## hexagonal La2O3, Al substituting for La (Al_La), charge -1, spin 1/2, about Cs symmetry, nucleus: La with 7 O at 2.34 to 2.77 Å, 4.09 Å from the atom with the most spin, mean of 2 alike
HSE06 hybrid DFT results
remark: hardly checked against measurements for such a metal; the cell is far too small for this state; the orbital term is left out, and may be large; the isotropic part lacks core polarization
smallest-magnitude principal value of the HFC tensor A(¹³⁹La): 12.4 MHz
intermediate-magnitude principal value of the HFC tensor A(¹³⁹La): 12.9 MHz
eigenvalue of the ¹³⁹La hyperfine interaction tensor with the largest absolute value: 13.3 MHz